Simulation summary

| Compound | Symmetry | System | Theory | Remark | Result |
|---|---|---|---|---|---|
| LaMg4Cu | P-62m | r2SCAN structure | GGA-PBEsol | - | ρ₀λ product along a (constant mean free path approximation) 36.7 ×10⁻¹⁶ Ω m²; ρλ along the c axis at constant λ 9.62 ×10⁻¹⁶ Ω m²; resistivity-mean free path product ρλ in the constant-λ approximation (from the orientationally averaged conductivity) 18.9 ×10⁻¹⁶ Ω m² |
| ScRu6P4 | P-6m2 | r2SCAN structure | GGA-PBEsol | - | ρ₀λ product along a (constant mean free path approximation) 41.5 ×10⁻¹⁶ Ω m²; ρλ along the c axis at constant λ 9.84 ×10⁻¹⁶ Ω m²; resistivity-mean free path product ρλ in the constant-λ approximation (from the orientationally averaged conductivity) 20.0 ×10⁻¹⁶ Ω m² |
| Au2Al | Pnma | r2SCAN structure, axes b < a < c | HSE | - | ρ₀λ product along a (constant mean free path approximation) 14.1 ×10⁻¹⁶ Ω m²; ρ₀λ product along b (constant mean free path approximation) 11.5 ×10⁻¹⁶ Ω m²; ρλ along the c axis at constant λ 22.2 ×10⁻¹⁶ Ω m²; resistivity-mean free path product ρλ in the constant-λ approximation (from the orientationally averaged conductivity) 14.8 ×10⁻¹⁶ Ω m² |
| TiOsGe | Ima2 | r2SCAN structure, axes c < a < b | r²SCAN | - | ρ₀λ product along a (constant mean free path approximation) 29.3 ×10⁻¹⁶ Ω m²; ρ₀λ product along b (constant mean free path approximation) 77.7 ×10⁻¹⁶ Ω m²; ρλ along the c axis at constant λ 68.0 ×10⁻¹⁶ Ω m²; resistivity-mean free path product ρλ in the constant-λ approximation (from the orientationally averaged conductivity) 48.6 ×10⁻¹⁶ Ω m² |
| TaNiP2 | Pnma | r2SCAN structure, axes b < a < c | GGA-PBEsol | - | ρ₀λ product along a (constant mean free path approximation) 20.6 ×10⁻¹⁶ Ω m²; ρ₀λ product along b (constant mean free path approximation) 23.5 ×10⁻¹⁶ Ω m²; ρλ along the c axis at constant λ 34.0 ×10⁻¹⁶ Ω m²; resistivity-mean free path product ρλ in the constant-λ approximation (from the orientationally averaged conductivity) 24.9 ×10⁻¹⁶ Ω m² |
| Lu4PdGa12 | Im-3m | r2SCAN structure | HSE | - | ρ₀λ figure of merit in the constant-mean-free-path approximation 29.5 ×10⁻¹⁶ Ω m² |
| Sr2Cu6P5 | I4/mmm | r2SCAN structure | GGA-PBEsol | - | ρ₀λ product along a (constant mean free path approximation) 25.2 ×10⁻¹⁶ Ω m²; ρλ along the c axis at constant λ 33.9 ×10⁻¹⁶ Ω m²; resistivity-mean free path product ρλ in the constant-λ approximation (from the orientationally averaged conductivity) 27.5 ×10⁻¹⁶ Ω m² |
| ZrNiAl-type LaPtSn | - | r2SCAN structure | HSE | - | ρ₀λ product along a (constant mean free path approximation) 75.5 ×10⁻¹⁶ Ω m²; ρλ along the c axis at constant λ 26.0 ×10⁻¹⁶ Ω m²; resistivity-mean free path product ρλ in the constant-λ approximation (from the orientationally averaged conductivity) 46.2 ×10⁻¹⁶ Ω m² |
| ScCu2 | I4/mmm | - | GGA-PBEsol | not checked against measurements | ρ₀λ product along a (constant mean free path approximation) 12.6 ×10⁻¹⁶ Ω m²; ρλ along the c axis at constant λ 15.5 ×10⁻¹⁶ Ω m²; product of bulk resistivity and electron mean free path, averaged over current directions, with constant mean free path 13.4 ×10⁻¹⁶ Ω m² |
| YRu2Si2 | I4/mmm | r2SCAN structure | GGA-PBEsol | - | ρ₀λ product along a (constant mean free path approximation) 16.0 ×10⁻¹⁶ Ω m²; ρλ along the c axis at constant λ 9.44 ×10⁻¹⁶ Ω m²; resistivity-mean free path product ρλ in the constant-λ approximation (from the orientationally averaged conductivity) 13.0 ×10⁻¹⁶ Ω m² |
| LaAuGe | P63mc | r2SCAN structure | HSE | - | ρ₀λ product along a (constant mean free path approximation) 66.8 ×10⁻¹⁶ Ω m²; ρλ along the c axis at constant λ 173 ×10⁻¹⁶ Ω m²; resistivity-mean free path product ρλ in the constant-λ approximation (from the orientationally averaged conductivity) 84.0 ×10⁻¹⁶ Ω m² |
| C40 vanadium disilicide | - | r2SCAN structure | r²SCAN | - | ρ₀λ product along a (constant mean free path approximation) 18.1 ×10⁻¹⁶ Ω m²; ρλ along the c axis at constant λ 16.6 ×10⁻¹⁶ Ω m²; resistivity-mean free path product ρλ in the constant-λ approximation (from the orientationally averaged conductivity) 17.5 ×10⁻¹⁶ Ω m² |